scandium hafnium nitride (Sc₂HfN₃) (#164), neutral C interstitial (Cᵢ), pure-element reservoirs, 24-atom supercell; DFT-PBEsol; formation enthalpy: 5.23 eV
intermetallic MoRh₂Co (#38); DFT-PBEsol; near-Fermi-level density of states (DOS, window half-width ≈ 0.4 eV): 0.818 states/eV per atom; near-EF spin polarization: -0.52 %; largest on-site spin moment: 0.689 Bohr magnetons
MnPtS₂O₈ (#12); DFT-PBEsol; density: 4.896 g/cm^3; mean nearest-neighbor separation: 1.612 Å; Pt–neighbour distance averaged over the 6 closest atoms: 2.228 Å
lanthanum molybdenum selenide (LaMo₆Se₈) (#148), Br incorporated on the Se sublattice (BrSe) (4-fold site), 1 of 16 replaced; BEEF-vdW; energy of substitution: 0.19 eV
Zr2RhAu6 (C2/m), (100) surface, 12.0 Å film; TASK; calculated bandgap: 0.00 eV
intermetallic Au₄CuGa (010) (#65), t_film = 5.4 Å; r2SCAN+D3(BJ)-ATM (remark: doubtful: the k-mesh, or the interpolation on it, may be too coarse); work function Φ: 4.67 eV
CaMgAu5 (I-4m2); r2SCAN+D3(BJ)-ATM+SOC; calculated bandgap: 0.00 eV
ScCuOS (101) (#129), t_film = 13.2 Å; DFT (LDA) (remark: doubtful: the cells may differ in a second way, such as a distortion that only some of them made, so their differences needn't come from the stated change); ionization energy: 4.75 eV
yttrium palladium selenide (Y₇Pd₂Se₂) (#44), neutral Pd vacancy (VPd), supercell of 33 atoms; DFT-r2SCAN; mean outward NN displacement Δr around the defect: -0.044 Å; max. displacement of host atoms: 0.147 Å
Sc4GaTe2Se (P2/m), neutral Te interstitial, 32-atom cell; r2SCAN+SOC (remark: doubtful: a label or description may not fit the structure that was computed); near-Fermi-level density of states (DOS, window half-width ≈ 0.4 eV): 0.455 states/eV per atom
intermetallic Ir₄NiCuGa₂ (#123); DFT-PBEsol; near-Fermi-level density of states (DOS, window half-width ≈ 0.4 eV): 0.897 states/eV per atom; near-EF spin polarization: -6.62 %; largest on-site spin moment: 0.697 Bohr magnetons
Ta2MoMn (P4/mmm), (110) surface, 11.0 Å film; HSEsol; calculated bandgap: 0.00 eV
calcium palladium antimonide (Ca₂Pd₃Sb) (#194), In incorporated on the Sb sublattice (InSb), 1 of 6 replaced; DFT-HSE06 (remark: doubtful: it includes the strain energy of another functional's geometry); energy of substitution: 0.61 eV
intermetallic Zr₄Cu₃ (#139); vdW-DF3-opt1; near-Fermi-level density of states (DOS, window half-width ≈ 0.2 eV): 0.646 states/eV per atom
FeSO₄ (100) (#31), t_film = 8.9 Å; GAM (remark: not the ground state); EA: 4.94 eV
V3Mo2Ru (Cmmm), (010) surface, 6.4 Å film; SG4 (remark: doubtful: it includes the strain energy of another functional's geometry); surface energy: 3.15 J/m^2
Zr₂Cu₂Si₂AsP (#99), neutral P vacancy (VP), pure-element reservoirs, 32-atom supercell; DFT-r2SCAN; formation enthalpy: 2.59 eV
Sr2PtNi3Ge4 (C222); DFT-PBEsol; near-Fermi-level density of states (DOS, window half-width ≈ 0.4 eV): 0.568 states/eV per atom
SnSi₃Ge₄ (#42), In incorporated on the Sn sublattice (InSn), 1 of 4 replaced; DFT-r2SCAN; calculated largest gap near EF: 0.538 eV; calculated occupied-unoccupied gap: 0.000 eV
Na₅BrI₄ (#139), Se incorporated on the I sublattice (SeI) (site 2 of 2), 1 of 12 replaced; DFT (LDA); calculated largest gap near EF: 2.893 eV; calculated occupied-unoccupied gap: 0.000 eV
Cu3AsS4 (P-43m), neutral K interstitial, 32-atom cell; DFT-r2SCAN; near-Fermi-level density of states (DOS, window half-width ≈ 0.4 eV): 0.337 states/eV per atom
Rh4Co (I4/m); vdW-DF-C09; net magnetization: 0.40 Bohr magnetons per atom
potassium calcium bromide (K₂CaBr₄) (#12), (100) slab, t_film = 18.3 Å; GAM; EA: 1.84 eV
SrNiH6 (R-3m); DFT-HSE06; calculated bandgap: 3.08 eV
Cd2SSe (I-42d); HISS; calculated minimum direct band gap: 2.156 eV
magnesium tantalum niobium oxide (Mg₈TaNb₃O₁₈) (#143); DFT-HSE06; enthalpy of mixing ΔH_mix from the P3̄c1 end members Mg₄Ta₂O₉ and Mg₄Nb₂O₉: -0.170 meV/atom
calcium nickel copper silicide (Ca₂Ni₃CuSi₂) (#156), neutral Si on the Cu site (SiCu), supercell of 32 atoms; HISS; near-Fermi-level density of states (DOS, window half-width ≈ 0.4 eV): 0.316 states/eV per atom
calcium zinc gallium germanide (Ca₂Zn₃GaGe₄) (#115), neutral C interstitial (Cᵢ), pure-element reservoirs, 30-atom supercell; optPBE-vdW (remark: doubtful: it includes the strain energy of another functional's geometry); formation enthalpy: 2.67 eV
lanthanum nickel zinc silicide (La₂Ni₃ZnSi₄) (#21), Mn incorporated on the Ni sublattice (MnNi) (5-fold site), 1 of 9 replaced; DFT-PBEsol; energy of substitution: 1.42 eV
RhPt, (10-11) film, about 9 Å thick ({533} on the underlying cubic axes); DFT-r2SCAN; near-Fermi-level density of states (DOS, window half-width ≈ 0.2 eV): 1.682 states/eV per atom
ruthenium nickel silicide (RuNiSi), (001) thin film, with a thickness of about 10 Å, orientation given in the ordered crystal's own axes; DFT (LDA); near-Fermi-level density of states (DOS, window half-width ≈ 0.2 eV): 0.966 states/eV per atom
sodium neptunium oxide (Na₃NpO₄) (#69), N incorporated on the O sublattice (NO) (site 2 of 3), 1 of 16 replaced; DFT-PBEsol; total spin moment ms of the cell: 7 Bohr magnetons; largest on-site spin moment: 1.624 Bohr magnetons